At the r2SCAN+U level, NiGaB$_{2}$O$_{6}$ (P-1) shows an asymptotic Curie temperature of -10 K.

According to r2SCAN+rVV10, Sn$_{2}$Al$_{2}$Se$_{5}$ (C2/m) has an elastic stiffness C46 of -3.8 GPa.

According to r2SCAN+rVV10, C$_{26}$H$_{28}$Cl$_{2}$CuN$_{4}$O$_{8}$ (P-1) has an electron effective mass along b of 5.1 m_e.

At the DFT-HSE06 level, CsMgScF6 (Imma) shows a calculated electronic band gap of 8.6 eV.

According to DFT-r2SCAN, TiCu (P4mm) has a n(Ti 3d) per atom summed over filled states of 3.0, an E$_{F}$-referenced center of mass of the occupied Ti 3d partial DOS of -1.53 eV, a n(Cu 3d) per atom summed over filled states of 9.7 and an E$_{F}$-referenced center of mass of the occupied Cu 3d partial DOS of -3.51 eV.

According to r2SCAN + spin-orbit coupling, BiLa$_{2}$H$_{2}$I (P-3m1) has a bandgap (r2SCAN, SOC included) of 0.95 eV.

At the r2SCAN + spin-orbit coupling level, AgHg2BSe4 (I-4) shows a valence-band spin splitting of 8 meV, a valence-band linear Rashba/Dresselhaus spin-splitting coefficient of 1.2 eV Å, a spin splitting Δ$_{CB}$ of 9 meV and a spin-splitting parameter α of the conduction band of 1.3 eV Å.

At the r2SCAN+rVV10 level, Cs2CuBr3 (C2/c) shows an average Bader charge of Cs of 0.83 e, an average Bader charge of Cu of 0.46 e and an average Bader charge of Br of -0.71 e.

At the r2SCAN+rVV10 shifted to the HSE06 gap level, BiCsGeTe$_{3}$ (P2$_{1}$/m) shows a calculated absorption onset relative to the band gap of 0.32 eV, an optical absorption edge at 10 μm⁻¹ (direct transitions only) of 1.71 eV, an absorption coefficient at 589 nm from direct transitions of 22 per μm and a maximum theoretical PV efficiency for a 0.5-micrometer-thick absorber (direct absorption only) of 23.6 %.

At the r2SCAN+U level, RbCrF6 (R-3) shows a hole effective mass in the ab plane of 17 m_e and a hole effective mass along [001] of 12 m_e.

At the r2SCAN+U level, BaMoOF4 (Pbcm) shows an absolute value of eQV_zz/h at the molybdenum nucleus of 4.26 MHz, a highest pure quadrupole resonance frequency of molybdenum of 1.17 MHz, a V$_{zz}$(O) of -2.70 ×10²¹ V/m², an EFG asymmetry parameter η at the O site of 0.76, an absolute value of eQV_zz/h at the oxygen nucleus of 1.67 MHz and a highest pure quadrupole resonance frequency of oxygen of 0.459 MHz.

At the DFT-r2SCAN level, Ni$_{4}$ZrB$_{4}$ (P4$_{2}$/nmc) shows a R at λ = 450 nm of 40 %, a R at λ = 550 nm of 54 %, a R at λ = 633 nm of 57 % and a R at λ = 650 nm of 56 %.